DFT results

Compound	Symmetry	System	Theory	Remark	Result
CsBH2F2	P-4m2	Pmm2 atomic arrangement with 0% mixed pairs	r2SCAN	-	heat of formation -1.85 eV/atom
Be4HgS5	I-4	-	PBE0	-	theoretical band-gap energy 4.94 eV
Ga2TeSe	P3m1	-	MS-B86bl	-	conduction-band effective mass 0.14 m0
Al2Mg3O6	R3m	-	HSE06	-	theoretical lowest direct bandgap 5.486 eV
Ni8Pd2CoMn	P-1	+2.4% biaxial strain in (001), no Poisson relaxation	HSE06	-	density of electronic states g(E) within roughly 0.4 eV on either side of the Fermi level 0.246 states/eV per atom; spin polarization around the Fermi energy -14.47 %; largest atomic spin magnetic moment 4.095 μ_B
Mo3Ta4	P6/mmm	-	HSE06	-	density of electronic states g(E) within roughly 0.2 eV on either side of the Fermi level 0.707 states/eV per atom; isotropic shear modulus μ (Hill approximation) 66.16 GPa; E_VRH 181.3 GPa; C11 364.8 GPa; C12 208.0 GPa; C13 147.3 GPa
Zr2Co2Ag	Immm	-	r2SCAN	-	D_calc 8.295 g cm⁻³; mean distance to the closest neighbouring atom 2.442 Å; lattice parameter along the a axis 4.186 Å; cell length b 5.300 Å; c 7.366 Å; average nearest-neighbor distance at the 4-coordinate Ag site 2.614 Å
PdIrFe4Ge2	P-4m2	-	HSE03	doubtful: it relaxed to a cell whose proportions differ from the given one's by over 8%	density of electronic states g(E) within roughly 0.2 eV on either side of the Fermi level 0.371 states/eV per atom; spin polarization around the Fermi energy -18.43 %; largest atomic spin magnetic moment 3.241 μ_B